DFT results

| crystal | symmetry | case | method | remark | result |
|---|---|---|---|---|---|
| surface with NC–Si(NH)–O–Si–Cl dimers at a strain of +1% | - | - | r²SCAN ΔSCF with a full core hole | - | N 1s shift -0.78 eV; Si 2p shift of the right atom 1.68 eV |
| ordered BSe0.5S0.5 | P2/m, #10 | - | rev-vdW-DF2 | - | volume 15.0 Å³ per atom |
| BOCl | Pca21, #29 | - | r2SCAN | - | electronic permittivity by r2SCAN 2.96 |
| K2BaTe2 | C2/m, #12 | (401) surface plane | r²SCAN+rVV10 | perhaps lowered by a distortion | surface energy 0.22 J/m² |
| Ca3Ti2O7 | Cmc21 | - | r2SCAN | - | net moment 0.00 μB per atom |
| SrTi2Al20 | Fd-3m | - | r2SCAN | - | energy of formation -0.19 eV per atom |
| Ac8(AsO3)7(AsO4) | P1, #1 | - | r2SCAN | - | volume 16.2 Å³ per atom |
| KNO2 | Imm2 | - | r2SCAN | - | hole self-trapping energy 1.43 eV; depth of the self-trapped hole's level 3.05 eV |
| Sn-doped Al20Ga26B2N48 under −1.5% strain | - | - | HSE (32% exact exchange) | - | energy over the unstrained binaries 111 meV per cation |
| Ca2CuN2 | I4/mmm, #139 | point defect V(N)[0] | r2SCAN | - | change of the net moment by a vacancy -0.72 μB |
| Be7Te5Se2 | P21, #4 | (100) surface plane | r2SCAN | - | semilocal ionisation energy 5.48 eV; semilocal electron affinity 2.67 eV |
| AlN, doped with 10^16.2 cm⁻³ Mg and 10^19 cm⁻³ In, grown at 1400 °C with anion share 1 | - | - | HSE (33% exact exchange) | - | acceptor level 0.908 eV |
| Ca2MgTeO6 | R-3, #148 | - | r2SCAN | - | net moment 0.00 μB per atom |
| HfN electrode on the HfO2/SiO2 bilayer (2.5 nm/0.4 nm) with 2 N at the O plane and 2 Al at the cap plane | - | - | PBEsol interface line-up with HSE06 oxide band edges | - | effective work function 5.12 eV |
| SiMe(N1CCC1)3, 120 °C | - | - | B3LYP-D3(BJ) | - | saddle energy on oxide -0.01 eV; reaction energy on oxide -0.75 eV |
| K6CuBiO2 | Cmmm, #65 | (011) surface plane | HSE06, with the vacuum from r²SCAN+rVV10 | - | ionisation energy by HSE06 2.81 eV; electron affinity by HSE06 1.57 eV |